Simulation summary

With DFT-HSE06, we obtain for an O vacancy with added 2 H near the interface of amorphous La2O3 on amorphous SiO2 (1.8 Å into the amorphous La2O3 from interface 1) (remark: one site in one model; the passivant doesn't stay bonded at the defect; its depth differs with its charge) a total spin moment in charge state +3 of 1 Bohr magnetons and a largest atomic Hirshfeld spin population, on La, charge state +3 of 0.27 Bohr magnetons.
With DFT-HSE06, we obtain for oxygen vacancy near the GeO2/Ge(111) interface (2-coordinated site (all Ge) in amorphous GeO2, 4.7 Å away from interface 1) (remark: one site in one model) a total spin moment in charge state +2 of 0.00 Bohr magnetons and a nearest Ge–Ge spacing across the vacancy for q = +2 of 5.02 Å.
With DFT-HSE06, we obtain for an O vacancy with added H near the interface of orthorhombic Hf0.5Zr0.5O2(100) on amorphous SiO2 (5.7 Å into the amorphous SiO2 from interface 1) (remark: one site in one model) a total spin moment in charge state -1 of 0.00 Bohr magnetons, a nearest-neighbor distance of the H atom, to Si, charge state -1 of 1.465 Å and an IAO partial charge on H (charge state -1) of -0.16 e.
With DFT-HSE06, we obtain for O_i point defect near the interface of a-SiO2 on a-InGaZnO4 (depth 5.7 Å in a-InGaZnO4 from interface 1, coordination: 1 In + 1 O + 1 Zn (q = +2), 2 Ga + 1 In + 1 Zn (q = -2)) (remark: one site in one model; its depth differs with its charge) a total spin moment in charge state +2 of 0.00 Bohr magnetons, a minimum bond length at the O atom (O–O bond), charge state +2 of 1.412 Å and an IAO partial charge on O (charge state +2) of -0.55 e.
Calculations on In on the As site near the interface of HfO2 on In-terminated InAs(001) (InAs side of interface 1 (upper cation-terminated (001) face, against HfO2), 8.2 Å deep, coordinated by 4 In) with DFT-HSE06 (remark: one site in one model) yield a total spin moment in charge state -2 of 0.00 Bohr magnetons, a minimum bond length at the In atom (In–In bond), charge state -2 of 2.665 Å and an IAO partial charge on In (charge state -2) of -0.40 e.
Calculations on N substituting for O near the a-HfO2/a-InGaZn4O7 interface (3-coordinated site (all Hf) in amorphous HfO2, 1.7 Å away from interface 2) with DFT-HSE06 (remark: one site in one model) yield a total spin moment in charge state +1 of 0.00 Bohr magnetons, a nearest-neighbor distance of the N atom, to O, charge state +1 of 1.472 Å and an IAO partial charge on N (charge state +1) of -0.62 e.
With HSE06+D3(BJ), we obtain for a (V_S + 2H) defect near the interface of amorphous HfO2 with a MoS2 monolayer (z = 1.5 Å into the MoS2 monolayer, with z = 0 at interface 1) (remark: one site in one model; its depth differs with its charge) a total spin moment in charge state 0 of 2 Bohr magnetons and a largest atomic Hirshfeld spin population, on Mo, charge state 0 of 0.66 Bohr magnetons.
With DFT-HSE06, we obtain for N on O's site near the interface of amorphous Al2O3 on amorphous InGa3Zn2O8 (5.2 Å into the amorphous Al2O3 from interface 1, at a site bonded to 4 Al) (remark: one site in one model) a total spin moment in charge state +5 of 0.00 Bohr magnetons, a nearest-neighbor distance of the N atom, to O, charge state +5 of 1.192 Å and an IAO partial charge on N (charge state +5) of 0.36 e.